{"formula": "Ca3TeO6", "sg": "P21/c", "case": "(100) surface", "xc": "r²SCAN+rVV10", "remark": "perhaps lowered by a distortion", "surface energy [J/m²]": 1.50}
{"formula": "Cs₂KAsBr₆", "sg": "Fm3̄m", "xc": "AFQMC on cohesion (with the RPA's size correction)", "cohesive energy by AFQMC [eV per atom]": 2.813, "share of the cohesive energy that comes from correlation [%]": 41}
{"formula": "MgTi₂(PO₄)₃", "sg": "R3̄c", "xc": "hybrid DFT (HSE06)", "remark": "the magnetic order is undecided", "largest atomic moment [μB]": 0.36, "magnetisation [T]": 0.05, "lead of parallel spins over the best other order [meV per magnetic atom]": 0.0}
{"formula": "FeBi2", "sg": "I4/mcm", "xc": "DFT (r2SCAN)", "density [g/cm³]": 10.98, "energy above competing phases [meV/atom]": 360, "cohesive energy [eV/atom]": 2.72, "states at Fermi level [per eV per atom]": 0.51}